First-principles data

Q: What does GFN1-xTB (tight binding) give for hcp Ir in P63/mmc (+2% biaxial strain in the (0001) plane, other dimensions held)?
A: The lowest zone-center optical phonon frequency (negative if imaginary) is 59.41 cm-1.

Q: What does PET-OMAD-S+D3(BJ) (machine-learned potential) give for HgMg2SeTe2 in P3m1?
A: The lowest zone-center optical phonon frequency (negative if imaginary) is 18.47 cm-1.

Task: estimate the PBE+D3(BJ) result for 1T-HfSe2 in P-3m1 (+3% biaxial strain in the (0001) plane).
Answer: ε<sub>⊥</sub> (normal to the (0001) plane) -1.276 %

Task: estimate the PBE result for rhombohedral yttrium(III) oxide in R-3c (biaxially strained by +0.75% in the (0001) plane).
Answer: energy relative to the unstrained structure 1.389 meV/atom and avg. in-plane stress (+ = tension) 2.153 GPa